1. amorphous In51Ga32Al17 oxide: r²SCAN+rVV10 (remark: a learned potential made the glass; this method failed its lab check; its conductivities tend to be low) Allen-Feldman thermal conductivity at 600 K 0.885 W/(m·K)
2. amorphous Al52Si35Ta13 oxide: r²SCAN+rVV10 (remark: a learned potential made the glass; this method failed its lab check; its conductivities tend to be low) Allen-Feldman thermal conductivity at 600 K 1.08 W/(m·K)
3. silicon aluminum titanium phosphorus oxide glass (Al/(Si+Al+Ti+P) = 0.35, Ti/(Si+Al+Ti+P) = 0.22, P/(Si+Al+Ti+P) = 0.07): r²SCAN+rVV10 (remark: a learned potential made the glass; this method failed its lab check; its conductivities tend to be low) Allen-Feldman thermal conductivity at 600 K 1.14 W/(m·K)
4. amorphous Sn46In27Al16Zn11 oxide: r²SCAN+rVV10 (remark: a learned potential made the glass; this method failed its lab check; its conductivities tend to be low) Allen-Feldman thermal conductivity at 600 K 0.941 W/(m·K)
5. amorphous Si65Zn35 oxide: r²SCAN+rVV10 (remark: a learned potential made the glass; this method failed its lab check; its conductivities tend to be low) Allen-Feldman thermal conductivity at 100 K 0.403 W/(m·K), Allen-Feldman thermal conductivity at 150 K 0.533 W/(m·K), Allen-Feldman thermal conductivity at 200 K 0.622 W/(m·K), Allen-Feldman thermal conductivity at 250 K 0.685 W/(m·K), Allen-Feldman thermal conductivity at 400 K 0.797 W/(m·K), Allen-Feldman thermal conductivity at 500 K 0.838 W/(m·K)
6. Sc₂O₃ glass: r²SCAN+rVV10 (remark: a learned potential made the glass; this method failed its lab check; its conductivities tend to be low) Allen-Feldman thermal conductivity at 100 K 0.588 W/(m·K), Allen-Feldman thermal conductivity at 150 K 0.883 W/(m·K), Allen-Feldman thermal conductivity at 200 K 1.09 W/(m·K), Allen-Feldman thermal conductivity at 250 K 1.23 W/(m·K), Allen-Feldman thermal conductivity at 400 K 1.43 W/(m·K), Allen-Feldman thermal conductivity at 500 K 1.49 W/(m·K)
7. Si₀.₄₀₈C₀.₅₉₂:H glass (29 at.% H, 2.034 g/cc): r²SCAN+rVV10 (remark: a learned potential made the glass; this method failed its lab check; its conductivities tend to be low) Allen-Feldman thermal conductivity at 100 K 0.331 W/(m·K), Allen-Feldman thermal conductivity at 150 K 0.501 W/(m·K), Allen-Feldman thermal conductivity at 200 K 0.625 W/(m·K), Allen-Feldman thermal conductivity at 250 K 0.713 W/(m·K), Allen-Feldman thermal conductivity at 400 K 0.857 W/(m·K), Allen-Feldman thermal conductivity at 500 K 0.903 W/(m·K)
8. tantalum hafnium oxide glass (Hf/(Ta+Hf) = 0.33): r²SCAN+rVV10 (remark: a learned potential made the glass; this method failed its lab check; its conductivities tend to be low) Allen-Feldman thermal conductivity at 600 K 0.824 W/(m·K)